Calculated properties

According to r2SCAN meta-GGA, a neutral gold antisite on the yttrium site (Au_{Y}) in Al3AuY3Si2 (P31m) (54-atom cell) has an electronic DOS in a window of about ±0.4 eV centered on the Fermi energy of 0.420 states/eV per atom.
At the HSE06 hybrid DFT level, ordered BaGe3Te3.5Se0.5 (Cm) (remark: doubtful: it includes the strain energy of another functional's geometry) shows an energy relative to the composition-weighted average of BaGe3Se4 and BaGe3Te4 in their Pm forms of 14.15 meV atom⁻¹.
At the r2SCAN meta-GGA level, Rh2NiPt2Co2 (Pm) (remark: doubtful: it includes the strain energy of another functional's geometry) shows a formation energy from the elements of 0.03 eV per atom.
At the SevenNet-l3i5 (machine-learned potential) level, Mg2Ba3As4 (C2/m) shows a minimum optical phonon frequency ω_min at the Γ point (imaginary modes negative) of 52.91 cm-1.